Compound; Symmetry; Theory; Result
In2VTi3N2; P3m1, #156; r2SCAN; formation energy -1.09 eV/atom
Ga2MgSe2S2; R-3m, #166; r2SCAN+rVV10 shifted to the HSE06 gap; "refractive index perpendicular to the c axis at 589 nm 2.54; c-axis refractive index at 589 nm 2.56"
U3O7F; Amm2, #38; r2SCAN+U; "Bader volume averaged over U sites 15.3 Å³; Bader volume averaged over O sites 15.6 Å³; Bader volume averaged over F sites 15.7 Å³"
C16H17F3N2O2; P-1, #2; r2SCAN+rVV10; "mean Bader charge on carbon atoms 0.30 e; mean Bader charge on hydrogen atoms 0.05 e; mean Bader charge on oxygen atoms -1.15 e; mean Bader charge on nitrogen atoms -0.70 e; mean Bader charge on fluorine atoms -0.68 e"
AgTe2O6; P-31m; r2SCAN; "minimum Te–O interatomic distance 2.00 Å; minimum Ag–O interatomic distance 2.51 Å"
Bi2InAgBa; I-4m2, #119; r2SCAN+rVV10; average volume per atom 31.3 Å³/atom
Nb4FeSe8; P63/mmc, #194; r2SCAN; "saturation magnetisation μ_0M_s 0.14 T; spin polarization of the density of states at the Fermi level -4 %"
La4Ag3Au; P4/mmm; r2SCAN; "interband part of Im ε(ω) at a photon energy of 0.5 eV 33; interband part of Im ε(ω) at a photon energy of 0.75 eV 27; interband part of Im ε(ω) at a photon energy of 1 eV 22; interband part of Im ε(ω) at a photon energy of 1.25 eV 19; interband part of Im ε(ω) at a photon energy of 1.5 eV 15; interband part of Im ε(ω) at a photon energy of 2 eV 14"
Bi2CuTiO6; P21/c; r2SCAN; "E above hull 88 meV atom⁻¹; energy of cohesion 4.76 eV/atom; mass per unit volume 8.45 g cm⁻³; formation energy per atom including spin-orbit coupling -1.637 eV/atom"
VRuIr6; P4/mmm; r2SCAN; "R(450 nm) 71 %; R(550 nm) 70 %; R(633 nm) 69 %; R(650 nm) 69 %"
ZnSc2YC; P4/mmm, #123; r2SCAN; "minimum Sc–C interatomic distance 2.25 Å; minimum Y–C interatomic distance 2.45 Å; minimum Y–Zn interatomic distance 3.18 Å"
ZnAg3Na2; R-3m, #166; r2SCAN; "Ag 4d orbital occupancy per atom 9.9; DOS-weighted average of E − EF over occupied Ag 4d states -4.89 eV; Zn 3d orbital occupancy per atom 10; DOS-weighted average of E − EF over occupied Zn 3d states -7.51 eV"
CrAgKO4; P21/m, #11; r2SCAN; "E above hull 41 meV atom⁻¹; energy of cohesion 4.27 eV/atom; mass per unit volume 3.78 g cm⁻³"
MgCeNa2S4; P2/m, #10; r2SCAN; "minimum Mg–S interatomic distance 2.66 Å; minimum Ce–S interatomic distance 2.68 Å; minimum Na–S interatomic distance 2.87 Å"
VFe4Rh; Cmmm; r2SCAN; "V magnetic moment -1.91 μ_B; Rh magnetic moment 0.76 μ_B"
Ba5Cd2Sb4O2; C2/m; r2SCAN+rVV10; "Sb 5p orbital occupancy per atom 4.5; band center ε_5p − E_VBM of occupied Sb states -2.02 eV; O 2p orbital occupancy per atom 5.3; band center ε_2p − E_VBM of occupied O states -2.51 eV"
AlGa2Pt2NiZr3; Amm2, #38; r2SCAN; "interband part of Im ε(ω) at a photon energy of 0.5 eV 6.0; interband part of Im ε(ω) at a photon energy of 0.75 eV 22; interband part of Im ε(ω) at a photon energy of 1 eV 32; interband part of Im ε(ω) at a photon energy of 1.25 eV 31; interband part of Im ε(ω) at a photon energy of 1.5 eV 29; interband part of Im ε(ω) at a photon energy of 2 eV 26"
AuCr2V3; P4/mmm, #123; r2SCAN; "reflection dip wavelength λ_dip 600 nm; R_min at the reflectivity dip 54 %"
ordered Hf0.5Zr0.5NiCuAl; P-4m2, #115; r2SCAN; bulk elastic modulus 157 GPa
GaBiSrO4; Cmcm, #63; r2SCAN; "Ga 4p orbital occupancy per atom 0.8; band center ε_4p − E_VBM of occupied Ga states -3.52 eV; O 2p orbital occupancy per atom 5.1; band center ε_2p − E_VBM of occupied O states -2.49 eV"
In4Br7; C2/c, #15; r2SCAN+rVV10; VB1–VB2 splitting 0.00 eV
Mg11Ca3; Immm, #71; r2SCAN; "elastic tensor component C11 57.9 GPa; elastic tensor component C12 23.2 GPa; elastic tensor component C13 19.2 GPa; elastic tensor component C22 35.6 GPa; elastic tensor component C23 29.3 GPa; elastic tensor component C33 41.4 GPa"
VTaTiO6; P42nm, #102; r2SCAN+U; "bandgap pressure coefficient αP -7.9 meV/GPa; theoretical ∂Eg/∂(ln V) 1.83 eV; theoretical volume deformation potential of the minimum direct band gap 1.75 eV; d ln μ/d ln V of the magnetic moment μ 0.23; bulk modulus B 233 GPa"
IrNiCrW; Pmmm, #47; r2SCAN; average volume per atom 13.1 Å³/atom
CoPdCu; P4/nmm; r2SCAN; "Re(ε) at 633 nm -14; imaginary part of the relative permittivity at 633 nm 17"
AcTl2Na3O6; C2/m, #12; r2SCAN; "effective mass of holes in the c direction 1.1 mₑ; mh* along b 1.2 mₑ"
NbTa2Ti; P4/mmm, #123; r2SCAN; "Re(ε) at 633 nm -6.1; imaginary part of the relative permittivity at 633 nm 8.6"
C7H9NO4S; P-1, #2; r2SCAN+rVV10; "elastic tensor component C11 46.9 GPa; elastic tensor component C12 13.8 GPa; elastic tensor component C13 11.3 GPa; elastic tensor component C22 33.2 GPa; elastic tensor component C23 15.8 GPa; elastic tensor component C33 38.3 GPa"
AsPO4; Pnma, #62; r2SCAN+rVV10; "Pugh ratio (K/G) 1.64; speed of longitudinal sound waves 4.60 km/s; transverse speed of sound 2.67 km/s; mean sound velocity vm 2.96 km/s; θ_Debye 381 K; amorphous limit of the lattice thermal conductivity 1.0 W m-1 K-1"
Zn2P3Cl; C2/c, #15; r2SCAN shifted to the HSE06 gap; "principal refractive index at 589 nm (11° from a) 2.86; refractive index along the b axis at 589 nm 2.90; refractive index at 589 nm at 21° to the c axis 3.11"
ZnLuRbS3; Cmcm, #63; r2SCAN+rVV10; "elastic tensor component C44 9.2 GPa; elastic tensor component C55 34.4 GPa; elastic tensor component C66 21.3 GPa"
Pt3Ir; R-3m, #166; r2SCAN; "elastic tensor component C11 412 GPa; elastic tensor component C12 253 GPa; elastic tensor component C13 221 GPa; elastic tensor component C33 450 GPa; elastic tensor component C44 94.6 GPa; elastic tensor component C14 21.5 GPa"